According to DFT-PBEsol, Lu$_{2}$Ba$_{3}$Se$_{6}$ in I4/mmm has a hole effective mass (harmonic mean over directions) of 0.521 mₑ.
According to M11-L, Zn$_{3}$Mg$_{3}$S$_{4}$Se$_{2}$ in P3m1 has an electron band mass of 0.23 mₑ.
According to DFT-PBEsol, 51R-silicon carbide in R3m (+3.6% [0001] uniaxial strain, lateral dimensions fixed) has a calculated bandgap of 1.7 eV. In experiments on unstrained SiC (2H, P63mc), the band gap is 3.3 eV (298 K, indirect, approximate).
According to DFT-r2SCAN, ZnSr$_{4}$Si$_{3}$ in Pmm2 has a calculated density of 3.604 g/cc, an avg. NN distance r$_{NN}$ of 2.902 Å, a lattice parameter along the a axis of 4.195 Å, a lattice parameter b of 4.713 Å, a c lattice constant of 11.65 Å and a ⟨d$_{NN}$⟩ (Zn site, 2-fold coordination) of 2.507 Å.